DFT results

1. substitutional In at the Cu site 3.5 Å below the Al-terminated θ-CuAl₂(001) surface: rev-vdW-DF2 perpendicular height of indium measured from the outermost atoms of the clean surface -3.24 Å, In displacement from the ideal lattice site 0.23 Å, In–Cu NN distance 2.60 Å, In–Al NN distance 2.73 Å, AIM atomic charge q_In -1.15 e, maximum relaxation distance of any host atom 0.42 Å
2. Al/Ni-terminated NiAl(110) with one Ni atom 4.2 Å below the surface replaced by In: rev-vdW-DF2 perpendicular height of indium measured from the outermost atoms of the clean surface -4.05 Å, In displacement from the ideal lattice site 0.11 Å, In–Al NN distance 2.64 Å, In–Ni NN distance 2.79 Å, AIM atomic charge q_In -0.87 e, maximum relaxation distance of any host atom 0.30 Å